crystal  symmetry  functional  result
Ba2HfTe4  No. 12  r²SCAN+rVV10  atomic volume 38 Å3/atom
Tm3Co4Ni3B2  No. 160  PBE  ρ_calc 10.13 g/cm^3; DOS at the Fermi level 0.74 per eV per atom